Computed values

Q: What does DFT-r2SCAN give for orthorhombic ordered Sc0.6In0.2Al0.2N in Imm2?
A: The energy of formation is -1.5 eV per atom.